{"compound": "SnSi4Ge2C3", "space_group": "Cm, #8", "method": "HISS", "mixing enthalpy with respect to Imm2 SnSi4Ge5 and Imm2 SnSi4C5 [meV atom⁻¹]": 344.6}